Computed values

PBEsol (partly with r2SCAN force constants) + T-matrix run on zinc-blende InP (F-43m), vacancy on P's site, charge state +1 (remark: not checked against measurements; the defect's scattering is probably a little low; a charged defect's resonance can depend on the cell's size; a lower structure may have been missed; this charge state may not be the stable one; rough, as an atom is too loosely held to be harmonic) finished: lowest resonance frequency of phonon scattering from scattering phase shifts, sharp and broad resonances alike = 0.85 THz
PBEsol (partly with r2SCAN force constants) + T-matrix run on cassiterite (SnO2), F at the O position, charge state +1 (remark: not checked against measurements; the defect's scattering is probably a little low; a charged defect's resonance can depend on the cell's size) finished: lowest resonance frequency of phonon scattering from scattering phase shifts, sharp and broad resonances alike = 6.0 THz
r2SCAN + T-matrix run on cubic BN, Na at the B position, charge state -2 (remark: not checked against measurements; the defect's scattering is probably a little low; a charged defect's resonance can depend on the cell's size) finished: lowest resonance frequency of phonon scattering from scattering phase shifts, sharp and broad resonances alike = 7.8 THz
r2SCAN + T-matrix run on zinc-blende ZnSe (F-43m), Sb at the Zn position, charge state +1 (remark: not checked against measurements; the defect's scattering is probably a little low; a charged defect's resonance can depend on the cell's size) finished: lowest resonance frequency of phonon scattering from scattering phase shifts, sharp and broad resonances alike = 1.1 THz
PBEsol (partly with r2SCAN force constants) + T-matrix run on cubic AlAs, La at the Al position, zero net charge (remark: not checked against measurements; from a small supercell, whose images affect the defect strongly) finished: lowest resonance frequency of phonon scattering from scattering phase shifts, sharp and broad resonances alike = 0.86 THz
HSE06 (partly with r2SCAN force constants) + T-matrix run on c-In2O3, Ni at the In position, indium site of S6 point symmetry, defect with charge +1 e (remark: not checked against measurements; the defect's scattering is probably a little low; a charged defect's resonance can depend on the cell's size; the change in the bonds probably reaches beyond the atoms calculated) finished: lowest resonance frequency of phonon scattering from scattering phase shifts, sharp and broad resonances alike = 4.8 THz
PBEsol (partly with r2SCAN force constants) + T-matrix run on cubic diamond (C), O at a substitutional site, neutral defect with 2 unpaired electrons (remark: not checked against measurements; leaves out scattering by the defect's spin or reorientation; from a small supercell, whose images affect the defect strongly) finished: lowest resonance frequency of phonon scattering from scattering phase shifts, sharp and broad resonances alike = 12 THz
PBEsol (partly with r2SCAN force constants) + T-matrix run on 3C-SiC (F-43m), Fe at the Si position, zero net charge (remark: not checked against measurements; from a small supercell, whose images affect the defect strongly) finished: lowest resonance frequency of phonon scattering from scattering phase shifts, sharp and broad resonances alike = 6.9 THz
HSE06 (partly with r2SCAN force constants) + T-matrix run on MgO (Fm-3m), As on Mg's site, charge +1 (remark: not checked against measurements; the defect's scattering is probably a little low; a charged defect's resonance can depend on the cell's size) finished: lowest resonance frequency of phonon scattering from scattering phase shifts, sharp and broad resonances alike = 4.0 THz
HSE06 (partly with r2SCAN force constants) + T-matrix run on α-Al2O3 (R-3c), Br at the O position, charge state +1 (remark: not checked against measurements; the defect's scattering is probably a little low; a charged defect's resonance can depend on the cell's size) finished: lowest resonance frequency of phonon scattering from scattering phase shifts, sharp and broad resonances alike = 4.0 THz
HSE06 (partly with r2SCAN force constants) + T-matrix run on zinc-blende GaAs, F at the As position, relaxed off-site F configuration, +2 charge state (remark: not checked against measurements; the defect's scattering is probably a little low; a charged defect's resonance can depend on the cell's size) finished: lowest resonance frequency of phonon scattering from scattering phase shifts, sharp and broad resonances alike = 3.5 THz
r2SCAN + T-matrix run on ZnInGaO4 (R3m), Re at the In position, ordered configuration, +1 charge state, 3 unpaired spins (remark: not checked against measurements; the defect's scattering is probably a little low; a charged defect's resonance can depend on the cell's size; leaves out scattering by the defect's spin or reorientation; the real, disordered material conducts heat much less well) finished: lowest resonance frequency of phonon scattering from scattering phase shifts, sharp and broad resonances alike = 2.6 THz